DFT results

compound & system & functional & remark & energy of the interstitial O above the most stable state of O there [eV] \\
\hline
O diffusion along the coincidence interface of Ir(111) with bcc Ta(110) & matched at 6:5 surface cells, rotated by 19.5°, Ta strained by 0.8% and -1.3% & PBEsol & the same calculation in r2SCAN missed its lab check; an idealized interface; the defect probably lies lower away from the interface & 0.00 \\